## TiPt3Cu2 (space group P2/m)
HSE06 results
electronic DOS in a window of about ±0.4 eV centered on the Fermi energy: 0.296 states/eV per atom

## hexagonal Y$_6$Ga$_2$Al (space group P$\bar{6}$2m, no. 189)
r2SCAN results
a-axis lattice constant: 7.943 Å
lattice parameter c: 4.434 Å
volumetric mass density: 4.797 g/cm3
average distance from each atom to its closest neighbor: 3.052 Å
separation of the closest pair of atoms: 2.943 Å

## orthorhombic Ca$_2$SnO$_4$ (space group Pbam, no. 55), substitutional arsenic on the tin site, site fraction 1/4
HSE06 results
remark: doubtful: it includes the strain energy of another functional's geometry
ΔE$_{sub}$: 3.15 eV

## monoclinic V$_2$MoTe$_6$ (space group C2/m, no. 12), nanosheet, 1 layer thick
rVV10 results
electronic DOS in a window of about ±0.2 eV centered on the Fermi energy: 0.446 states/eV per atom

## D03 Ta3W (space group Fm-3m), (110) surface, 9.2 Å film
HSE06 results
remark: doubtful: it includes the strain energy of another functional's geometry
specific surface energy: 2.82 J/m²

## NbW4Mo (space group Amm2), (010) surface, 4.7 Å film
PBEsol results
electronic DOS in a window of about ±0.2 eV centered on the Fermi energy: 0.722 states/eV per atom

## hexagonal MnFe$_3$ (space group P6$_3$/mmc, no. 194), substitutional ruthenium on the iron site, site fraction 1/18
PBEsol results
remark: doubtful
ΔE$_{sub}$: 0.31 eV

## Cd3Zn2S5 (space group Cm), In substituting for Cd (site 2 of 3), 1 in 9
r2SCAN results
a-axis lattice constant: 6.931 Å
b lattice parameter: 4.004 Å
lattice parameter c: 16.89 Å
⟨d$_{NN}$⟩ (dopant site, 4-fold coordination): 2.539 Å
volume change per atom: 1.089 %